First-principles data

orthorhombic AuKSe (010) surface (space group Cmcm), 12.2-Å-thick slab by HSE06 => E_vac − E_VBM 4.91 eV
rhombohedral Sc8As3Te4S (space group R-3m), neutral Sc vacancy defect (next to 3 As and 3 Te), 32 atoms/cell by optB88-vdW => D(E) averaged from about 0.4 eV below to about 0.4 eV above E_F 0.446 states/eV per atom
monoclinic ordered In0.5GaAl0.5Se3 (001) surface (space group C2/c), 6.5-Å-thick slab by HSE06 => electron affinity χ 4.11 eV
Mo2CoNi2Si4 (space group P-3m1), (10-10) surface, 9.8 Å film by HSE06 => D(E) averaged from about 0.2 eV below to about 0.2 eV above E_F 0.444 states/eV per atom